First-principles data

According to transition-state theory on ωB97M-V//r2SCAN+rVV10, the reaction O-H* + Ru(EtCp)2 → O-Ru(EtCp)* + EtCpH (Ru(EtCp)2 = bis(ethylcyclopentadienyl)ruthenium) at a full inhibitor layer of tris(dimethylamino)(methyl)silane (bound by SiMe(NMe2)3 + H* → SiC5H15N2* + C2H7N; 1.4 per nm²) on amorphous SiO2 with 4.1 OH per nm² (1.45 nm² cell, gas at 10 Pa) (remark: not checked against measurements; one patch of a glass that a learned potential made; the slab has a lower form; with estimated vibrations) has a lg(k_des/s⁻¹) for gaseous product desorption, T = 250 °C of 6.1 and a log10 of the reaction probability per surface collision at 250 °C of -24.5.